{"compound": "tetragonal Zn5Co4Fe", "space_group": "P4/mmm", "method": "SevenNet-l3i5 (machine-learned potential)", "remark": "doubtful: it relaxed to a cell whose proportions differ from the given one's by over 8%", "shear modulus (Hill average) [GPa]": 52.11, "Young's modulus (Hill average) [GPa]": 139.6, "elastic constant C11 [GPa]": 209.2, "elastic constant C12 [GPa]": 86.31, "elastic constant C13 [GPa]": 131.4, "elastic constant C33 [GPa]": 187.4}
{"compound": "WMo4Al3", "space_group": "I4/mcm", "method": "PET-MAD-S 1.6 (machine-learned potential)", "shear modulus (Hill average) [GPa]": 110.7, "Young's modulus (Hill average) [GPa]": 279.5, "elastic constant C11 [GPa]": 377.0, "elastic constant C12 [GPa]": 94.83, "elastic constant C13 [GPa]": 111.9, "elastic constant C33 [GPa]": 371.7}
{"compound": "tetragonal Al2Ir2FeMnTi2", "space_group": "P-4m2", "method": "r2SCAN+rVV10", "remark": "doubtful", "shear modulus (Hill average) [GPa]": 72.58, "Young's modulus (Hill average) [GPa]": 190.4, "elastic constant C11 [GPa]": 308.5, "elastic constant C12 [GPa]": 48.98, "elastic constant C13 [GPa]": 151.2, "elastic constant C33 [GPa]": 199.1}
{"compound": "Mg2Ge2P3As", "space_group": "Pm", "system": "P1 order with 58% unlike pairs", "method": "PET-MAD-S 1.6 (machine-learned potential)", "shear modulus (Hill average) [GPa]": 27.18, "Young's modulus (Hill average) [GPa]": 70.76, "highest zone-centre vibration of the computed cell [cm⁻¹]": 421.9, "energy relative to the C2 order [meV/atom]": 66.91, "Poisson's ratio (Hill average)": 0.302, "longitudinal speed of sound in a polycrystal [km/s]": 5.419}
{"compound": "triclinic AsI2", "space_group": "P-1", "method": "PET-OMAD-S+D3(BJ) (machine-learned potential)", "shear modulus (Hill average) [GPa]": 11.21, "Young's modulus (Hill average) [GPa]": 28.23, "Poisson's ratio (Hill average)": 0.259}
{"compound": "La2PbTiO6", "space_group": "R3", "method": "SevenNet-0 (machine-learned potential)", "shear modulus (Hill average) [GPa]": 30.50, "Young's modulus (Hill average) [GPa]": 81.92, "elastic constant C11 [GPa]": 168.9, "elastic constant C12 [GPa]": 102.4, "elastic constant C13 [GPa]": 61.65, "elastic constant C33 [GPa]": 81.34}
{"compound": "tetragonal Sn2HgBeAs4", "space_group": "I-4", "method": "PET-MAD-S 1.6 (machine-learned potential)", "shear modulus (Hill average) [GPa]": 31.53, "Young's modulus (Hill average) [GPa]": 80.50, "elastic constant C11 [GPa]": 86.90, "elastic constant C12 [GPa]": 45.56, "elastic constant C13 [GPa]": 46.44, "elastic constant C33 [GPa]": 89.58}
{"compound": "TiSiO4", "space_group": "F-43m", "method": "rigid-ion Morse (force field)", "shear modulus (Hill average) [GPa]": 34.39, "Young's modulus (Hill average) [GPa]": 93.32, "elastic constant C11 [GPa]": 132.7, "elastic constant C12 [GPa]": 96.51, "elastic constant C44 [GPa]": 52.79, "Poisson's ratio (Hill average)": 0.357}